Computed values

| Formula | Space group | Case | Method | Remark | Result |
|---|---|---|---|---|---|
| ScIr2CuB2 | Cmmm | - | r2SCAN+D3(BJ)-ATM | - | energy of formation -0.48 eV/atom |
| tetragonal CoNb4 | I4/m | with the lattice vectors of Nb4Rh | SOGGA11 | - | density of states within about 0.2 eV of the Fermi level 0.965 states/eV per atom |
| tetragonal AlCaLu2O | P4/mmm | with the lattice vectors of CaY2AlO | LAK | - | density of states within about 0.2 eV of the Fermi level 0.526 states/eV per atom |
| orthorhombic Mn2OSe | Fdd2 | - | BEEF-vdW | - | net moment 0.00 μB/atom |
| tetragonal AgCd2InS4 | I-42m | (001) plane strained biaxially by -4.5%, remaining dimensions unchanged | HSE06 | without LO-TO splitting | top optical phonon 352 cm-1 |
| Hg2Cd3S4Se | R3m | +1% biaxial strain in the (0001) plane | HISS | - | volume 26.2 Å³/atom |
| monoclinic MoNb4Ta2W5 | Cm | - | r²SCAN | - | density of states within about 0.4 eV of the Fermi level 0.743 states/eV per atom; highest zone-centre vibration of the computed cell 270.4 cm⁻¹; energy of mixing from TaNb2Mo3 and TaNb2W3 in the P2/m structure 0.002 meV/atom |
| monoclinic Ag2In2SSe4Zn | Cm | - | r²SCAN | - | mean electron mass 0.08 m_e |
| Ca3Cd2 | P-3m1 | on the lattice of Ca3Ag2 | LDA | - | density of states within about 0.2 eV of the Fermi level 0.666 states/eV per atom |
| CaZnGe | P4/nmm | on the lattice of CaZnSn | PBEsol | - | density of states within about 0.2 eV of the Fermi level 0.219 states/eV per atom; resistivity times mean free path, ρλ (mean over directions) 59.40 10⁻¹⁶ Ω m²; resistivity times mean free path, ρλ (in the basal plane) 42.33 10⁻¹⁶ Ω m² |
| Cu2Ag | Fd-3m | on the lattice of Cu2In | PBEsol | - | density of states within about 0.2 eV of the Fermi level 0.337 states/eV per atom; Drude plasma energy (mean over directions) 6.646 eV; resistivity times mean free path, ρλ (mean over directions) 9.854 10⁻¹⁶ Ω m² |
| monoclinic Al5GaTe6 | Cm | - | r2SCAN+rVV10 | - | computed band gap 1.65 eV |
| trigonal MoP2Ti | P-3m1 | - | HISS | without LO-TO splitting | top optical phonon 438 cm-1 |
| Al2LaZn3 | P6/mmm | - | MS2 | doubtful: it includes the strain energy of another functional's geometry | energy of formation -0.28 eV/atom |
| orthorhombic Mg3O2Se | Cmc2_1 | - | BLYP | doubtful: it includes the strain energy of another functional's geometry | energy of formation -2.31 eV/atom |
| InS3 | P1 | - | M08-HX | - | computed band gap 4.12 eV |
| orthorhombic HfK2Na2Te4 | C222 | - | rev-vdW-DF2 | - | computed band gap 1.77 eV |
| CsCl-type CoSi | Pm-3m | -1.5% biaxial strain in the (001) plane | r²SCAN | - | density of states within about 0.2 eV of the Fermi level 0.458 states/eV per atom; mean Fermi velocity 2.901 10⁵ m/s; spin polarisation near the Fermi level -60.50 %; largest spin moment on one atom 0.912 μB; energy relative to the unstrained cell 5.105 meV/atom |
| Mg3RuGa3Ge2 | P-62m | - | r²SCAN | - | density of states within about 0.2 eV of the Fermi level 0.251 states/eV per atom |
| InGeTe3 | R-3 | - | rVV10 | - | energy of formation -0.16 eV/atom |
| ZrMoSe4 | C2/m | - | r2SCAN+rVV10 | without LO-TO splitting | top optical phonon 255 cm-1 |
| tetragonal Li3NbO4 | I4/mmm | - | r²SCAN | - | lattice constant a 4.106 Å; lattice constant c 8.454 Å; density 4.142 g/cm³; mean distance to the nearest neighbour 2.002 Å; shortest distance from Nb to its first shell of neighbours 1.910 Å; longest distance from Nb to its first shell of neighbours 2.053 Å |
| orthorhombic Mo4TaV3 | Pmmm | - | HISS | - | volume 14.6 Å³/atom |
| tetragonal AgMg2Pd | P4/mmm | - | LDA | - | density of states within about 0.2 eV of the Fermi level 0.333 states/eV per atom |